Calculated properties

Crystal & Symmetry & Case & Theory & Result \\
\hline
Ca$_2$Mg$_3$La & P4/mmm, tetragonal & - & DFT (r2SCAN) & lattice parameter a 3.931 Å; c-axis lattice parameter 12.22 Å \\
ordered MgPbS$_{1.75}$Se$_{0.25}$ & C2/m, monoclinic & lithium-for-magnesium substitution (LiMg) (next to 5 S and 1 Se), 1 in every 8 substituted & DFT (r2SCAN) & lattice parameter a 26.50 Å; b 3.948 Å; c-axis lattice parameter 6.835 Å; ⟨d$_{NN}$⟩ (dopant site, 6-fold coordination) 2.754 Å; volumetric strain based on volume per atom -0.686 % \\
Mg$_2$LaZn$_2$Sn$_2$ & R-3m, rhombohedral & - & DFT (r2SCAN) & lattice parameter a 4.707 Å; c-axis lattice parameter 25.03 Å; mass per unit volume 5.764 g cm⁻³; average nearest-neighbor distance ⟨d$_{NN}$⟩ 2.849 Å; minimum atomic pair distance r$_{min}$ 2.653 Å \\
TaW$_2$MoS$_8$ & Cm, monoclinic & selenium-for-sulfur substitution (SeS) (site 1 of 8), 1 in every 32 substituted & r2SCAN+D3(BJ) & lattice parameter a 25.18 Å; b 3.215 Å; c-axis lattice parameter 5.573 Å; ⟨d$_{NN}$⟩ (dopant site, 3-fold coordination) 2.533 Å; volumetric strain based on volume per atom 0.428 % \\